Computed values

We ran HSE06 on Sr$_2$CuFeO$_6$ [Fm$\bar{3}$m] and found that its calculated least direct gap is 0.22 eV.
We ran HSE06 on RbLiCuBr$_4$ [P$\bar{1}$] and found that its calculated least direct gap is 2.11 eV.